| crystal | space group | case | theory | remark | enthalpy of formation [eV per atom] |
|---|---|---|---|---|---|
| GeBiSbTe4 | R3m | sheet, 1 layer | r2SCAN+rVV10 | doubtful: it includes the strain energy of another functional's geometry | -0.10 |